DFT-r2SCAN gives LiBa2AuO4 (P4/mmm, #123) a shear modulus of 38 GPa and a Young's modulus of 99 GPa.